DFT results

1. SnCo8Sc3 [No. 156], substitutional Zn on the Co site (site 1 of 4), 1 in 24: PBEsol+DMFT maximum long-time d-shell magnetic moment in the paramagnetic phase 0.512 μ_B, largest instantaneous d-shell magnetic moment 1.521 μ_B
2. GaFeV, slab cut parallel to the (110) plane, about 10 Å thick, with In for the outermost Ga: PBEsol+DMFT maximum long-time d-shell magnetic moment in the paramagnetic phase 0.530 μ_B, largest instantaneous d-shell magnetic moment 1.911 μ_B, ratio of the quasiparticle effective mass to the band mass 1.496
3. CoLaBN [No. 129], substitutional C on the B site, 1 in 8: PBEsol+DMFT maximum long-time d-shell magnetic moment in the paramagnetic phase 0.056 μ_B, largest instantaneous d-shell magnetic moment 1.406 μ_B
4. CrMnAs [P4/nmm], Ti substituting for Mn, 1 in 8: PBEsol+DMFT maximum long-time d-shell magnetic moment in the paramagnetic phase 2.584 μ_B, largest instantaneous d-shell magnetic moment 3.042 μ_B
5. Cu8Ti [No. 139]: PBEsol+DMFT maximum long-time d-shell magnetic moment in the paramagnetic phase 0.406 μ_B, largest instantaneous d-shell magnetic moment 1.694 μ_B, ratio of the quasiparticle effective mass to the band mass 1.166
6. A15 RhCr3, substitutional Co on the Rh site, 1 in 8: PBEsol+DMFT (remark: doubtful: the result may owe much to the strain of another method's geometry) maximum long-time d-shell magnetic moment in the paramagnetic phase 1.053 μ_B, largest instantaneous d-shell magnetic moment 2.376 μ_B
7. Ga4Ag2VZr [No. 99]: PBEsol+DMFT maximum long-time d-shell magnetic moment in the paramagnetic phase 1.871 μ_B, largest instantaneous d-shell magnetic moment 2.603 μ_B, ratio of the quasiparticle effective mass to the band mass 2.355
8. Ir3Cr [No. 221]: PBEsol+DMFT maximum long-time d-shell magnetic moment in the paramagnetic phase 0.998 μ_B, largest instantaneous d-shell magnetic moment 2.252 μ_B